Simulation summary

Q: What does HISS give for the V-Mn compound V4Mn (space group I4/m)?
A: The average volume per atom is 12.3 Å³ per atom.

Task: estimate the HSE06 result for HfHg3Se2Br6 (space group P21/c).
Answer: theoretical bandgap energy 3.07 eV

Q: What does PBEsol give for the Sc-Ti-Ir compound ScTiIr2 (space group P4/mmm) (using the ScTiNi2 cell parameters)?
A: The avg. NN distance r_NN is 2.627 Å and the ⟨d_NN⟩ (Ir site, 13-fold coordination) is 2.789 Å.

Task: estimate the HSE06 result for NaAg2AlCl6 (space group Fm-3m).
Answer: m_e* 0.42 m₀

Task: estimate the HISS result for the Fe-Co-Pd compound FeCo2Pd5 (space group Cmmm).
Answer: theoretical bandgap energy 0.00 eV

Task: estimate the LDA result for GaIn5N4Sb2 (space group Pmm2).
Answer: average volume per atom 19.4 Å³ per atom

Q: What does rVV10 give for C6H14O5 (space group C2) (at 1.5 GPa)?
A: The theoretical bandgap energy is 5.60 eV.

Q: What does WC give for alpha-iron sesquioxide (under 10 GPa pressure) (remark: doubtful: the result may owe much to the strain of another method's geometry)?
A: The DOS within ~0.2 eV of E_F is 0.787 states/eV per atom, the near-E_F spin polarization is -99.86 % and the max. atomic spin moment m_s is 0.923 μB.
In the lab, Fe2O3 (α, corundum, R-3c) at ambient pressure shows an ordered moment of 5 μB (for Fe).